Calculated properties

We ran r2SCAN+rVV10 on a shorted capacitor of wurtzite AlN (0001) between Pt(111) electrodes (8 cation planes thick, fcc Pt strained to fit the film, abrupt single-domain model, with 2/3 N added for each outermost cation at its top interface, polarized toward the top interface, planes counted from the interface that the polarization points away from) (remark: not checked against measurements; an electrode reconstructed) and found that its out-of-plane polar shift between the cation and anion sublattices at cation layer 1 is 0.51 Å, its out-of-plane polar shift between the cation and anion sublattices at cation layer 2 is 0.58 Å, its out-of-plane polar shift between the cation and anion sublattices at cation layer 3 is 0.58 Å, its out-of-plane polar shift between the cation and anion sublattices at cation layer 4 is 0.58 Å, its out-of-plane polar shift between the cation and anion sublattices at cation layer 5 is 0.58 Å and its out-of-plane polar shift between the cation and anion sublattices at cation layer 6 is 0.59 Å.
When Nb_6 on bare β-Mo2N-type tetragonal W2N(001) (unreacted with the surface) is calculated with PBEsol (remark: the same calculation in r2SCAN+rVV10 missed its lab check; a larger cell may hold a lower, longer shape; rests on an intact structure that is metastable against reacting with the surface; the surface is metastable, as it has a lower form), the relative energy of the upright or heaped isomer with respect to the flat-lying isomer is 0.52 eV.
When the etch step (*O)SiF3 + HF(g) + HF(g) → *OH + HF(g) + SiF4(g) (HF breaking the last Si-O back bond, with a second HF as the proton's relay; once the site has reacted with 2 HF) on silanol-terminated alpha-cristobalite SiO2 (101) surface, 4.9 OH nm⁻², all single silanols (1.63 nm² cell) is calculated with RPBE//r2SCAN+rVV10 (remark: r2SCAN+rVV10 missed its lab check on barriers; a higher saddle may lie on the way; the saddle covers only a later part of the step; the saddle covers only part of the step), the transition-state energy relative to the adsorbed products is 1.96 eV.
We ran HSE06 on Pt on Si's site near the interface of pseudomorphic Si0.75Ge0.25 on Si(001) (1.9 Å into the Si from interface 1, at a site bonded to 4 Si) (remark: one site in one model; one charge is only metastable) and found that its vertical transition level relative to the valence band maximum of Si0.75Ge0.25, q = -2 → -1 is 0.82 eV, its E(q = -1, geometry of q = -2) − E(q = -1, relaxed geometry) is 0.16 eV and its mass-weighted atomic displacement on charge capture or emission, ΔQ (-1/-2) is 2.6 amu^½ Å.
We ran HSE06 ΔSCF on r2SCAN+rVV10 geometries on an N atom (in C2H7NSi; bonded to 2 C and Si) of the adsorbed product of the step N-SiH(NMe2)2* + H → N-SiH(NMe2)* + HNMe2 (earlier: SiH(NMe2)3 binds at N-H and loses NMe2 as HNMe2) on (0001) face of beta-Si3N4 bearing 6.0 NH2 and 6.0 NH species per square nanometre (coverage 0.67 per nm²) (remark: its lab check passed, but had no case like this; the product may have lower forms) and found that its N 1s core ionization energy (relative to the vacuum level of the surface with no adsorbate, calibrated using one experimental peak) is 402.78 eV and its N 1s BE shift from the substrate signal is 2.34 eV.
We ran CCSD(T)//ωB97X-D3(BJ) on the gas-phase dissociative electron attachment e⁻ + GaMe2Ph → GaMePh + CH3⁻ (remark: not checked against measurements) and found that its thermochemical reaction threshold ΔE(0 K) is 3.26 eV.
When one impact of a neutral 25 eV Ar atom on bare amorphous Al2O3 (incident along the normal, aimed at a point 0.1 Å from the middle of the widest gap between the top atoms, on a line that passes 0.60 Å from O 1.6 Å below the top and 1.78 Å from Al 1.7 Å below the top, slab at 0 K, at the moment of the greatest force on the projectile) is calculated with PBEsol on r2SCAN geometries (remark: not checked against measurements; one trajectory, not a mean; a learned potential made the glass), the potential energy V (zero for the slab at rest with the projectile far away) is 7.97 eV.
We ran rev-vdW-DF2 on the surface reaction AlH(CH3)2(ads) + NiCl2(ads) → AlH(CH3)2Cl(ads) + NiCl(ads) on Al-terminated NiAl(100) and found that its length of the breaking Ni-Cl bond in the transition state is 3.06 Å, its TS Al···Cl distance (bond formation) is 3.72 Å, its magnitude of the TS imaginary frequency with the slab atoms held fixed is 65 cm-1, its net Bader charge of the adsorbate at the transition state is -3.61 e and its zero-point vibrational energy correction to the forward reaction barrier is 0.00 eV.
When the removal of one surface atom as GeCl4(g) on monolayer H-terminated Ge(111) (one H per top Ge atom) after adsorbing 4.8 HCl molecules per nm² (1.25 nm² cell) is calculated with HSE06//r2SCAN+rVV10 (remark: not checked against measurements; a rebuilt layer, which a real surface needn't reach; an upper bound), the removal energy at the easiest site found, with any ligands taken from the surface is 2.96 eV.
When C_i in GaAs (gallium(III) arsenide) (charge 0, Cs but nearly C2v symmetry) is calculated with RPBE at r2SCAN's lattice (remark: the ground state's spin is unsure), the length of the C–As bond at the defect center in a supercell of 64 lattice sites with single-k-point sampling is 1.848 Å.
We ran r2SCAN on one excess Sn atom in hydrogenated a-Si with 10% H (charge 0, mean over cells' lowest sites) (remark: not checked against measurements; a learned potential made the glass; the glass settled further in some cells) and found that its E_sol vs. bulk Sn is 0.25 eV and its insertion energy relative to an isolated Sn atom is -2.88 eV.
When an In dangling bond (backed by two P and one O) with Si in place of the In near the interface of Al2O3 on In-terminated InP(001) (0.3 Å into the InP from interface 2, the lower cation-terminated (001) face of InP against Al2O3) is calculated with HISS (remark: one site in one model; a metastable level in HSE06; a nearby site is lower; a lower state of another sort isn't counted; the same calculation in HSE06 missed its lab check), the ε(0/-1) − E_VBM, InP is 1.49 eV.
We ran r2SCAN ΔSCF on r2SCAN+rVV10 geometries on a surface Hf atom (bonded to 6 O; 2.1 Å below the adsorbate-free surface's top heavy atom) beside reacted Ta(NtBu)(NEt2)3 (turned into C16H40N4Ta (with H from the slab, on O)) on hydroxylated (-111) surface of monoclinic HfO2 with 2.3 terminal and 2.3 bridging OH groups per nm² (coverage 0.57 per nm²) (remark: its lab check passed, but had no case like this; its calibration, in a metal, may not carry over; other products may be lower; less sure, as electrons probably drifted into a level that the hole pulls down; less sure for a transition metal in a compound) and found that its Hf 4f7/2 core ionization energy (relative to the vacuum level of the surface with no adsorbate, calibrated using one experimental peak) is 21.44 eV.
When the wet-etch step in which HF in water breaks the Al-N bond of the AlN cluster model AlCl2(H2O)-NHAl(OH)2(H2O) (3 further explicit waters, etchant at 1 mol/L, a path on which the metal first binds the new group) is calculated with ωB97M-V/SMD//B3LYP-D4 (remark: this method missed its lab check; includes the metal's uptake of water; the metal may hold too few waters; forms with a further bridge, which can be much lower, were left out), the electronic energy of the entrance-channel complex relative to the separated-reactant asymptote is -91.1 kJ/mol, the E_elec rel. to isolated reactants (TS1, Al-F formation/H transfer) is -51.1 kJ/mol, the relative electronic energy of the intermediate with the bond uncleaved and a new ligand other than water at the metal center (separated reactants = 0) is -131.7 kJ/mol, the electronic energy of the second transition state (Al–N bond breaking) with respect to the isolated reactants is -54.8 kJ/mol and the electronic energy change from the isolated reactants to the product complex is -183.5 kJ/mol.
We ran harmonic transition-state theory on RPBE//rev-vdW-DF2 on the reaction Mo(C6H6)2* → Mo(cyclo[CCHCHCHCHCH])(C6H6)* + H* on Si-terminated tetragonal MoSi2(112) precovered with 3.6 N(CH3)2 per nm² (1.65 nm² cell) (remark: the surface itself rearranges; may be too fast, as any rise to the separated fragments isn't counted) and found that its log10(sr) at 300 °C, with sr the reactive sticking coefficient without blocking by the layer is -35.2.
When the tetragonal (P42/nmc) phase of Hf0.5Zr0.5O2 doped with Be on 3.12% of cation sites, with 1.56% of the O sites vacant for charge compensation (clamped to the polar phase's (001) plane at +2% biaxial strain, in its own lowest orientation, one quasi-random Zr16Hf15BeO63 cell) is calculated with r2SCAN (remark: the same calculation in r2SCAN+rVV10 missed its lab check; the tetragonal cell is distorted, and is tetragonal only on average), the film energy relative to the polar orthorhombic phase (Pca2_1) film is -21.4 meV per formula unit.
We ran RPBE//r2SCAN+rVV10 on the removal of one surface atom as SiI4(g) on initially clean Si(111)-(2×2) adatom–rest-atom surface after adsorption of 5.2 I atoms per nm² (1.53 nm² cell) (remark: not checked against measurements; a rebuilt layer, which a real surface needn't reach; an upper bound) and found that its removal energy at the easiest site found, with any ligands taken from the surface is 4.80 eV.
When a Zn atom (bonded to 4 O; 3.79 Å from the defect) at an O vacancy (charge 0; the missing O was bonded to 4 Zn; nearest metals Zn at 1.6 Å, Zn at 1.7 Å, Zn at 1.7 Å, Zn at 2.0 Å and Zn at 3.1 Å) in gallium zinc oxide (amorphous, 1 Ga per 5 Zn) is calculated with HSE06 on r2SCAN geometries (remark: such values missed their lab check; a learned potential made the glass; the sign means little, as η is near 1), the ⁶⁷Zn quadrupole coupling constant (C_Q) is 19.6 MHz.
When cleavage fracture on a (100) plane decorated with Ir_Cu substitutional defects in cubic Cu (copper) (Fm-3m) (3.92 Ir per nm² or 1 per 4 primitive cells of the plane, neutral cell, cut between atomic planes 1.79 Å apart, with Ir on the relaxed surface after cleaving) is calculated with r2SCAN, the net Bader charge of iridium is -0.61 e, the shortest Ir-Cu interatomic distance is 2.526 Å and the height of iridium relative to the outermost substrate atom is -0.02 Å.
When an In atom (with a share of the trapped electrons; neighbours O at 2.13, 2.23, 2.24, 2.31 and 2.60 Å; nearest metal Ga at 2.76 Å; 2.87 Å from the defect) at an O vacancy holding one H (charge -1; as H on metal; the missing O was bonded to 2 In, 1 Ga and 1 Zn; nearest metals In at 2.1 Å, Zn at 2.1 Å, Ga at 2.3 Å, In at 2.9 Å and Ga at 3.4 Å) in amorphous In-Ga-Zn-O (In:Ga:Zn = 2:3:1) is calculated with LAK on r2SCAN geometries (remark: such values missed their lab check, which had only other elements; a learned potential made the glass; it may ionize in a larger cell; metals trap two of the electrons, and in HSE06 such forms are almost never as stable as charge +1), the ¹¹⁵In quadrupolar coupling constant C_Q is -172 MHz and the asymmetry ηQ of the quadrupole coupling tensor is 0.28.
When a ferroelectric Pca2_1 ZrO2(001) film sandwiched between W(110) electrodes under short-circuit conditions (8 cation planes thick, bcc W strained to fit the film, abrupt single-domain model, polarization counted from cubic fluorite, with 1/2 O removed for each outermost cation at its top interface, at the bottom electrode) is calculated with RPBE on r2SCAN+rVV10 geometries (remark: the same calculation in r2SCAN+rVV10 missed its lab check; includes any change in the interface's bonding), the Φn(P away from electrode) − Φn(P toward electrode) is -0.35 eV.
When Mg_Zr in monoclinic zirconium oxide (net spin 2 μB at charge +2 and 1 μB at charge +1) is calculated with HSE06 (remark: the same atoms are lower as another defect; such values missed their lab check), the ħω_eff, charge state q = +2, along the +2/+1 configuration coordinate is 32 meV, the energy released on relaxing charge state +1 from the equilibrium geometry of charge state +2 to its own is 1.26 eV, the dimensionless Huang–Rhys coupling constant S for the defect relaxing in charge state +1 from its charge +2 geometry is 30, the ħω_eff, charge state q = +1, along the +2/+1 configuration coordinate is 37 meV and the spectral width of the emission at T = 0 K (e⁻ capture, initial q = +2) is 0.57 eV.
We ran PBEsol on HSE06 geometries on Cr_i in zinc-blende SiGe (F-43m) (an ordered alloy, charge +1, spin 5/2, about Td symmetry, nucleus: Ge with 4 Si at 2.40 to 2.46 Å and 1 Cr at 2.82 Å, 2.82 Å from the atom with the most spin, mean of 6 alike) and found that its N↑ − N↓ in the atom's Voronoi cell is 0.062 electrons.
When sulfur-doped 4H-SiC (P6_3mc) containing 3.0×10²¹ cm⁻³ of substitutional S_Si (6.25% of that sublattice) (periodic array of neutral dopants, site beside 4 C (quasi-cubic), at the undoped r2SCAN lattice, site symmetry m, no spin-orbit coupling) is calculated with r2SCAN (remark: not checked against measurements), the shift with doping of the lowest-lying state of the split conduction band minimum (CBM) is -0.278 eV, the Bloch spectral weight of the lowest-lying level of the split CB edge is 24 %, the doping-induced shift of the second-lowest level of the split conduction band edge is -0.111 eV, the unfolded spectral weight of the second-lowest component of the split conduction band minimum is 19 %, the doping-induced shift of the third-lowest CBM sublevel is -0.060 eV and the spectral weight of the third-lowest CBM-derived level is 25 %.